Computed values

compound; space group; system; functional; remark; calculated band gap [eV]
HfTeSe4; C2/m; sheet, 2 layers; HSE06+D3; doubtful: the k-points may have missed a band edge, or a crossing of bands; 1.38
CaMg5Pt6; Cmmm; (010) surface, 12.7 Å film; HSE06; -; 0.00
O2RbSb(001); #15; d_slab = 4.7 Å; r2SCAN; -; 2.80
SiV5(010); #65; d_slab = 18.3 Å; HSE12s; -; 0.00